DFT results

r2SCAN+rVV10 gives CrH2C4PO4 (Cmce, no. 64) a highest phonon frequency of 2472 cm-1, a mean phonon frequency of 678 cm-1, a Debye temperature of the mean phonon frequency of 1300 K, a widest phonon gap of 814 cm-1, a zero point energy of 126.0 meV/atom and an isochoric specific heat at 298 K of 0.930 J/(g K).

r2SCAN+U predicts that Mn(AsF6)2 (I-42d, no. 122) has a highest phonon frequency of 775 cm-1, a highest longitudinal phonon frequency at gamma of 775 cm-1, a mean phonon frequency of 338 cm-1, a Debye temperature of the mean phonon frequency of 649 K, a widest phonon gap of 94 cm-1 and a zero point energy of 62.9 meV/atom.

DFT-r2SCAN predicts that Gd2Ti4O11 (C2/c, no. 15) has a highest phonon frequency of 839 cm-1, a highest longitudinal phonon frequency at gamma of 831 cm-1, a mean phonon frequency of 373 cm-1, a Debye temperature of the mean phonon frequency of 716 K, a widest phonon gap of 0 cm-1 and a zero point energy of 69.4 meV/atom.

r2SCAN+U predicts that MgV2O5 (Cmcm, no. 63) has a highest phonon frequency of 1082 cm-1, a highest longitudinal phonon frequency at gamma of 1081 cm-1, a mean phonon frequency of 410 cm-1, a Debye temperature of the mean phonon frequency of 787 K, a widest phonon gap of 209 cm-1 and a zero point energy of 76.3 meV/atom.

DFT-r2SCAN gives Sr2YPtO6 (P2_1/c, no. 14) (remark: may be too low, without LO-TO splitting) a highest phonon frequency of 741 cm-1.

r2SCAN+U gives WO2 (P42/mnm) (remark: may be too low, without LO-TO splitting) a highest phonon frequency of 681 cm-1.

DFT-r2SCAN gives AgNO3 (R3c, no. 161) a highest phonon frequency of 1420 cm-1, a highest longitudinal phonon frequency at gamma of 1420 cm-1, a mean phonon frequency of 472 cm-1, a Debye temperature of the mean phonon frequency of 906 K, a widest phonon gap of 493 cm-1 and a zero point energy of 87.8 meV/atom.

DFT-r2SCAN gives SrAl2Sb2O7 (R32, no. 155) a highest phonon frequency of 1006 cm-1, a highest longitudinal phonon frequency at gamma of 1006 cm-1, a mean phonon frequency of 380 cm-1, a Debye temperature of the mean phonon frequency of 729 K, a widest phonon gap of 160 cm-1 and a zero point energy of 70.6 meV/atom.

DFT-r2SCAN gives Ag2MgSiSe3S (Cm, no. 8) a highest phonon frequency of 496 cm-1, a highest longitudinal phonon frequency at gamma of 496 cm-1, a mean phonon frequency of 178 cm-1, a Debye temperature of the mean phonon frequency of 342 K, a widest phonon gap of 71 cm-1 and a zero point energy of 33.1 meV/atom.

DFT-r2SCAN predicts that Mg3V2O8 (Cmce, no. 64) has a highest phonon frequency of 959 cm-1, a highest longitudinal phonon frequency at gamma of 959 cm-1, a mean phonon frequency of 421 cm-1, a Debye temperature of the mean phonon frequency of 808 K, a widest phonon gap of 152 cm-1 and a zero point energy of 78.3 meV/atom.

DFT-r2SCAN predicts that Y2BiRuO8 (Cmmm, no. 65) (remark: has imaginary modes; may be too low, without LO-TO splitting) has a highest phonon frequency of 745 cm-1.

DFT-r2SCAN gives SrBiO2F (P2_1/m, no. 11) a highest phonon frequency of 648 cm-1, a highest longitudinal phonon frequency at gamma of 648 cm-1, a mean phonon frequency of 245 cm-1, a Debye temperature of the mean phonon frequency of 470 K, a widest phonon gap of 0 cm-1 and a zero point energy of 45.5 meV/atom.

DFT-r2SCAN gives LuGaO3 (P6_3cm, no. 185) a highest phonon frequency of 721 cm-1, a mean phonon frequency of 347 cm-1, a Debye temperature of the mean phonon frequency of 666 K, a widest phonon gap of 6 cm-1, a zero point energy of 64.6 meV/atom and an isochoric specific heat at 298 K of 0.330 J/(g K).

DFT-r2SCAN gives SmVO4 (I41/amd) a highest phonon frequency of 962 cm-1, a highest longitudinal phonon frequency at gamma of 960 cm-1, a mean phonon frequency of 381 cm-1, a Debye temperature of the mean phonon frequency of 732 K, a widest phonon gap of 266 cm-1 and a zero point energy of 70.9 meV/atom.

DFT-r2SCAN predicts that FrOs2O6 (Fd-3m, no. 227) (remark: may be too low, without LO-TO splitting) has a highest phonon frequency of 742 cm-1.

DFT-r2SCAN predicts that ZnSeO3 (Pbca) has a highest phonon frequency of 863 cm-1, a highest longitudinal phonon frequency at gamma of 863 cm-1, a mean phonon frequency of 350 cm-1, a Debye temperature of the mean phonon frequency of 671 K, a widest phonon gap of 91 cm-1 and a zero point energy of 65.1 meV/atom.

DFT-r2SCAN predicts that Y3BiO7 (Cmcm, no. 63) has a highest phonon frequency of 720 cm-1, a mean phonon frequency of 318 cm-1, a Debye temperature of the mean phonon frequency of 609 K, a widest phonon gap of 0 cm-1, a zero point energy of 59.1 meV/atom and an isochoric specific heat at 298 K of 0.375 J/(g K).

r2SCAN+U gives MnScIrO6 (P-31c) (remark: may be too low, without LO-TO splitting) a highest phonon frequency of 624 cm-1.

DFT-r2SCAN gives Sb3O4F (P2_1/c, no. 14) a highest phonon frequency of 749 cm-1, a highest longitudinal phonon frequency at gamma of 748 cm-1, a mean phonon frequency of 298 cm-1, a Debye temperature of the mean phonon frequency of 571 K, a widest phonon gap of 25 cm-1 and a zero point energy of 55.3 meV/atom.

DFT-r2SCAN predicts that AgCuMgF6 (P-31c, no. 163) has a highest phonon frequency of 512 cm-1, a highest longitudinal phonon frequency at gamma of 512 cm-1, a mean phonon frequency of 266 cm-1, a Debye temperature of the mean phonon frequency of 511 K, a widest phonon gap of 19 cm-1 and a zero point energy of 49.5 meV/atom.

DFT-r2SCAN predicts that MgBeS2 (I-42d, no. 122) has a highest phonon frequency of 590 cm-1, a highest longitudinal phonon frequency at gamma of 590 cm-1, a mean phonon frequency of 316 cm-1, a Debye temperature of the mean phonon frequency of 606 K, a widest phonon gap of 67 cm-1 and a zero point energy of 58.8 meV/atom.

DFT-r2SCAN predicts that Cu2GaBS4 (I-4, no. 82) has a highest phonon frequency of 629 cm-1, a highest longitudinal phonon frequency at gamma of 621 cm-1, a mean phonon frequency of 277 cm-1, a Debye temperature of the mean phonon frequency of 532 K, a widest phonon gap of 165 cm-1 and a zero point energy of 51.6 meV/atom.

r2SCAN+rVV10 gives Sr2Ca2BiSbO (I4mm) a highest phonon frequency of 378 cm-1, a highest longitudinal phonon frequency at gamma of 338 cm-1, a mean phonon frequency of 151 cm-1, a Debye temperature of the mean phonon frequency of 289 K, a widest phonon gap of 0 cm-1 and a zero point energy of 28.1 meV/atom.

r2SCAN+U gives Mg2TaVO6 (R3) a highest phonon frequency of 807 cm-1, a highest longitudinal phonon frequency at gamma of 803 cm-1, a mean phonon frequency of 377 cm-1, a Debye temperature of the mean phonon frequency of 724 K, a widest phonon gap of 105 cm-1 and a zero point energy of 70.2 meV/atom.

DFT-r2SCAN gives LaAl12O19 (P6_3mc, no. 186) (remark: has imaginary modes; may be too low, without LO-TO splitting) a highest phonon frequency of 859 cm-1.

DFT-r2SCAN predicts that Sr3Nb2O7 (I4/mmm, no. 139) (remark: has imaginary modes; may be too low, without LO-TO splitting) has a highest phonon frequency of 749 cm-1.

DFT-r2SCAN gives CuS2O7 (P-1, no. 2) a highest phonon frequency of 1373 cm-1, a highest longitudinal phonon frequency at gamma of 1373 cm-1, a mean phonon frequency of 517 cm-1, a Debye temperature of the mean phonon frequency of 992 K, a widest phonon gap of 234 cm-1 and a zero point energy of 96.1 meV/atom.

As measured, ZnO (P63mc) has a zone-centre LO phonon of 583 cm⁻¹ (wurtzite, E1, bulk sample, Raman spectroscopy) and a Debye temperature of 415.8 K (wurtzite, single crystal, 293 K, from elastic constants, ultrasonic pulse). DFT-r2SCAN predicts that wurtzite ZnO has a highest phonon frequency of 567 cm-1, a highest longitudinal phonon frequency at gamma of 567 cm-1, a mean phonon frequency of 318 cm-1, a Debye temperature of the mean phonon frequency of 610 K, a widest phonon gap of 107 cm-1 and a zero point energy of 59.2 meV/atom.

r2SCAN+U predicts that CoSc2O4 (Fd-3m) has a highest phonon frequency of 662 cm-1, a highest longitudinal phonon frequency at gamma of 658 cm-1, a mean phonon frequency of 357 cm-1, a Debye temperature of the mean phonon frequency of 685 K, a widest phonon gap of 27 cm-1 and a zero point energy of 66.4 meV/atom.

r2SCAN+rVV10 predicts that C4H6CaN6O8P2 (P21/c) has a highest phonon frequency of 3411 cm-1, a highest longitudinal phonon frequency at gamma of 3411 cm-1, a mean phonon frequency of 892 cm-1, a Debye temperature of the mean phonon frequency of 1711 K, a widest phonon gap of 1354 cm-1 and a zero point energy of 165.9 meV/atom.

DFT-r2SCAN predicts that HfSiS (P4/nmm, no. 129) (remark: may be too low, without LO-TO splitting) has a highest phonon frequency of 417 cm-1.

r2SCAN+rVV10 predicts that CdIn4Br6 (P4/mnc, no. 128) has a highest phonon frequency of 177 cm-1, a highest longitudinal phonon frequency at gamma of 176 cm-1, a mean phonon frequency of 73 cm-1, a Debye temperature of the mean phonon frequency of 140 K, a widest phonon gap of 23 cm-1 and a zero point energy of 13.6 meV/atom.